1. Al₃Ni (#62), jump of one host Al atom into a neighboring Al vacancy, 2.72 Å hop between symmetry-equivalent 8d Al sites, vector (-0.34, 0.11, 0.27) in fractional coordinates: PBEsol + a wind-force scattering model (remark: the same calculation in r2SCAN missed its lab check; its sign is often wrong in transition metals) wind effective valence times resistivity, K, with the current parallel to the atomic jump (negative sign for a wind force along the electron flow) -109 μΩ·cm
2. Mo₅Si₃ (#140), jump of one host Si atom into a neighboring Si vacancy, diffusion step between symmetry-related 8h Si positions 3.33 Å apart, shift of 0.17, -0.17, -0.5 in fractions of a, b, c: LAK + a wind-force scattering model (remark: the same calculation in r2SCAN missed its lab check; the calculated sign isn't robust; its sign is often wrong in transition metals) wind effective valence times resistivity, K, with the current parallel to the atomic jump (negative sign for a wind force along the electron flow) 1 μΩ·cm
3. Al (Fm-3m), jump of one solute Ru atom into a neighboring Al vacancy, 2.83 Å jump with fractional vector 0, 0.5, 0.5: r²SCAN + a wind-force scattering model (remark: this method missed its lab check) wind effective valence times resistivity, K, with the current parallel to the atomic jump (negative sign for a wind force along the electron flow) -882 μΩ·cm
4. Au (#225), jump of one solute Al atom into a neighboring Au vacancy, jump distance 2.92 Å, fractional displacement (0, 0.5, 0.5): r²SCAN + a wind-force scattering model (remark: this method missed its lab check) wind effective valence times resistivity, K, with the current parallel to the atomic jump (negative sign for a wind force along the electron flow) -131 μΩ·cm
5. Ni₂Si (#62), jump of one host Si atom into a neighboring Si vacancy, jump distance 3.2 Å, fractional displacement (0.42, -0.5, -0.23): PBEsol + a wind-force scattering model (remark: the same calculation in r2SCAN missed its lab check; its sign is often wrong in transition metals) wind effective valence times resistivity, K, with the current parallel to the atomic jump (negative sign for a wind force along the electron flow) 49 μΩ·cm
6. CoSi₂ (#225), jump of one host Co atom into a neighboring Co vacancy, jump distance 3.76 Å, fractional displacement (0, 0.5, 0.5): r²SCAN + a wind-force scattering model (remark: this method missed its lab check; its sign is often wrong in transition metals; the jump passes through an intermediate minimum) wind effective valence times resistivity, K, with the current parallel to the atomic jump (negative sign for a wind force along the electron flow) -524 μΩ·cm
7. Ru (P63/mmc), jump of one solute Hf atom into a neighboring Ru vacancy, 2.64 Å jump with fractional vector 0.33, 0.67, 0.5: r²SCAN + a wind-force scattering model (remark: this method missed its lab check; its sign is often wrong in transition metals) wind effective valence times resistivity, K, with the current parallel to the atomic jump (negative sign for a wind force along the electron flow) 85 μΩ·cm, wind effective valence multiplied by resistivity, K, for current flow parallel to c (negative sign for a wind force along the electron flow) 76 μΩ·cm, electron-wind coefficient K, wind effective charge times resistivity, for current perpendicular to c (negative for a force along the electron flow) 100 μΩ·cm
8. Ir (#225), jump of one solute Cr atom into a neighboring Ir vacancy, jump distance 2.72 Å, fractional displacement (0, 0.5, 0.5): r²SCAN + a wind-force scattering model (remark: this method missed its lab check; the calculated sign isn't robust; its sign is often wrong in transition metals) wind effective valence times resistivity, K, with the current parallel to the atomic jump (negative sign for a wind force along the electron flow) 16 μΩ·cm
9. Rh₂Si (#62), jump of one host Si atom into a neighboring Si vacancy, jump distance 3.46 Å, fractional displacement (-0.5, 0, -0.29): r²SCAN + a wind-force scattering model (remark: this method missed its lab check; its sign is often wrong in transition metals) wind effective valence times resistivity, K, with the current parallel to the atomic jump (negative sign for a wind force along the electron flow) 148 μΩ·cm, electron-wind coefficient K = Z*_wind ρ for current along a (negative for a push along the electron flow) 148 μΩ·cm, wind effective valence multiplied by resistivity, K, for current flow parallel to c (negative sign for a wind force along the electron flow) 147 μΩ·cm
10. TiSi₂ (#63), jump of one host Si atom into a neighboring Si vacancy, Si(4c) → Si(4c) jump between equivalent sites, d = 2.51 Å, fractional displacement (0.5, 0, 0.5), site with nearest neighbor Si at 2.51 Å: r²SCAN + a wind-force scattering model (remark: this method missed its lab check; the scattering model may not suit this case; its sign is often wrong in transition metals) wind effective valence times resistivity, K, with the current parallel to the atomic jump (negative sign for a wind force along the electron flow) -147 μΩ·cm, electron-wind coefficient K = Z*_wind ρ for current along a (negative for a push along the electron flow) -198 μΩ·cm, wind effective valence multiplied by resistivity, K, for current flow parallel to c (negative sign for a wind force along the electron flow) -96 μΩ·cm
11. YSi (#63), jump of one host Y atom into a neighboring Y vacancy, jump distance 3.84 Å, fractional displacement (0, 0, -1): LAK + a wind-force scattering model (remark: the same calculation in r2SCAN missed its lab check; its sign is often wrong in transition metals) wind effective valence times resistivity, K, with the current parallel to the atomic jump (negative sign for a wind force along the electron flow) -255 μΩ·cm
12. W (Im-3m), jump of one solute Pt atom into a neighboring W vacancy, 2.74 Å jump with fractional vector 0.5, 0.5, 0.5: LAK + a wind-force scattering model (remark: the same calculation in r2SCAN missed its lab check; its sign is often wrong in transition metals) wind effective valence times resistivity, K, with the current parallel to the atomic jump (negative sign for a wind force along the electron flow) -479 μΩ·cm
13. Al3Nb (I4/mmm), jump of one host Al atom into a neighboring Al vacancy, 2.88 Å jump with fractional vector -0.5, 0, -0.25, from the 2b Al site to the 4d Al site, D022 structure: PBEsol + a wind-force scattering model (remark: the same calculation in r2SCAN missed its lab check; the scattering model may not suit this case; may be far off, as the crystal has few carriers; the calculated sign isn't robust; its sign is often wrong in transition metals) wind effective valence times resistivity, K, with the current parallel to the atomic jump (negative sign for a wind force along the electron flow) -23 μΩ·cm
14. Ta (Im-3m), jump of one solute In atom into a neighboring Ta vacancy, 2.86 Å jump with fractional vector 0.5, 0.5, 0.5: PBEsol + a wind-force scattering model (remark: the same calculation in r2SCAN missed its lab check; its sign is often wrong in transition metals) wind effective valence times resistivity, K, with the current parallel to the atomic jump (negative sign for a wind force along the electron flow) 87 μΩ·cm
15. HfSi (#62), jump of one host Hf atom into a neighboring Hf vacancy, jump distance 3.38 Å, fractional displacement (0.15, 0.5, 0.5): LAK + a wind-force scattering model (remark: the same calculation in r2SCAN missed its lab check; its sign is often wrong in transition metals) wind effective valence times resistivity, K, with the current parallel to the atomic jump (negative sign for a wind force along the electron flow) -115 μΩ·cm
16. IrSi (#62), jump of one host Ir atom into a neighboring Ir vacancy, jump distance 3.04 Å, fractional displacement (0, -0.5, -0.41): r²SCAN + a wind-force scattering model (remark: this method missed its lab check; the crystal distorts easily, so it may depend on the cell; may depend on the cell's size; its sign is often wrong in transition metals) wind effective valence times resistivity, K, with the current parallel to the atomic jump (negative sign for a wind force along the electron flow) 218 μΩ·cm, electron-wind coefficient K = Z*_wind ρ for current along b (negative for a push along the electron flow) 148 μΩ·cm, wind effective valence multiplied by resistivity, K, for current flow parallel to c (negative sign for a wind force along the electron flow) 247 μΩ·cm